Calculated properties

At the ωB97X-D3(BJ) level, the gas-phase ligand exchange MoOF4 + Al(N(CH3)2)3 → MoO(N(CH3)2)F3 + Al(N(CH3)2)2F shows a Mo-N distance (new bond in the first product) of 1.87 Å, a Mo-N Mayer bond order (new bond in the first product) of 1.21, a Hirshfeld charge on the Mo in the first product of 0.99 e, a Al-F distance (new bond in the second product) of 1.66 Å, a Al-F Mayer bond order (new bond in the second product) of 1.05 and a Hirshfeld charge on the Al in the second product of 0.64 e.